When Co2Pt (I4/mmm) is calculated with r²SCAN, the heat of formation is -0.1 eV atom⁻¹. When Ba2LaInSe4 (P2/m, #10) is calculated with r2SCAN+rVV10, the heat of formation is -1.9 eV atom⁻¹.